{"formula": "C₁₃H₁₁N₃O₃", "sg": "#7", "xc": "r2SCAN+rVV10", "bulk modulus [GPa]": 15}
{"formula": "NiPdV₂O₈", "sg": "#164", "xc": "r2SCAN+U", "bulk modulus [GPa]": 120}
{"formula": "SnAs2Se4", "sg": "R-3m", "xc": "r2SCAN+rVV10", "bulk modulus [GPa]": 42}
{"formula": "La6Sb5S", "sg": "C2/m", "xc": "r2SCAN+rVV10", "bulk modulus [GPa]": 60}
{"formula": "La₃Al₅O₁₂ garnet", "xc": "r2SCAN", "bulk modulus [GPa]": 172}
{"formula": "CaLa2Al9", "sg": "R-3m", "xc": "r2SCAN", "bulk modulus [GPa]": 68}
{"formula": "V₄Mn₃Ga", "sg": "#47", "xc": "r2SCAN", "bulk modulus [GPa]": 97}
{"formula": "SrCaLa2Co", "sg": "P4/mmm", "xc": "r2SCAN", "bulk modulus [GPa]": 30}
{"formula": "LiPbPO4", "sg": "Pna21", "xc": "r2SCAN", "bulk modulus [GPa]": 50}
{"formula": "CaAg₄P₂", "sg": "#65", "xc": "r2SCAN", "bulk modulus [GPa]": 86}
{"formula": "BiS", "sg": "P-3m1", "xc": "r2SCAN+rVV10", "bulk modulus [GPa]": 36}
{"formula": "MgIn2S4", "sg": "I-42m", "xc": "r2SCAN+rVV10", "bulk modulus [GPa]": 37}